When RbCu3S2 [C2/m] is calculated with DFT-PBEsol, the mean distance from Rb to its 17 nearest neighbours is 3.570 Å.